DFT results

Q: What does r2SCAN give for interstitial Mn (Mn$_{\mathrm{i}}$) diffusion in Nb$_{2}$N [P$\bar{3}$1m] (remark: not checked against measurements)?
A: The activation energy for migration within the (001) plane is 0.88 eV, the upper limit on the migration energy for diffusion in all three dimensions is 1.30 eV, the transition-state solution energy of Mn, highest saddle, vs. elemental bulk Mn is 5.70 eV, the E$_{int}$ − E$_{min}$, with E$_{int}$ for the true interstitial and E$_{min}$ for the lowest-energy form, on a host site is 0.17 eV and the migration barrier for purely interstitial diffusion, without occupying a host lattice site is 0.71 eV.